Computed values

| formula | case | method | remark | result |
|---|---|---|---|---|
| free-standing (101) slab of tetragonal (P42/nmc) ZrO2 with 5 cation layers | orientation given for a 3.6 × 3.6 × 5.2 Å bulk cell, top and bottom each with 1 × (O exchanged for 2 Cl) per 45 Å² | one-shot HSE06 on r2SCAN+rVV10 orbitals and geometries | not checked against measurements | surface formation energy (mean of both faces, relative to the crystal and free HCl and H2O at 0 K) 0.45 J/m²; energy with respect to the bulk monoclinic (P21/c) phase and isolated HCl and H2O molecules at 0 K 223.1 meV per cation; parent-crystal ΔE vs. bulk monoclinic (P21/c) 96.6 meV per cation; total-energy change per oxygen atom of the bare film replaced by 2 Cl, with uptake of HCl and release of H2O (exothermic if negative) -2.027 eV; ionization potential change ΔI compared with the bare slab (bulk valence band top to vacuum level, both faces averaged) 1.11 eV |
| M-phase (P21/c) HfO2 (100) film with 6 layers of metal ions and vacuum on both sides | double-sided HF adsorption, 1 per side per 27 Å² cell | HSE06 on r2SCAN+rVV10 geometries | not checked against measurements | surface formation energy (mean of both faces, relative to the crystal and free HF at 0 K) 0.49 J/m²; E − E_ref (ref.: bulk monoclinic P21/c with isolated HF at 0 K) 137.4 meV per cation; average adsorption energy E_ads per HF molecule, referenced to the clean slab (negative if favourable) -2.268 eV |
| nonpolar o-phase (Pbcn) Hf0.5Zr0.5O2 (101) film with 5 layers of metal ions and vacuum on both sides | indices defined for lattice constants 4.9, 5.7, 5.2 Å, hafnium and zirconium occupying alternate planes, nothing adsorbed | HSE06 on r2SCAN+rVV10 geometries | not checked against measurements; it may have no barrier to the lower form; only metastable | surface formation energy (mean of both faces) 1.59 J/m²; relative energy ΔE referenced to monoclinic P21/c bulk 893.9 meV per cation; absolute vacuum-level difference between the two surfaces 0.39 eV |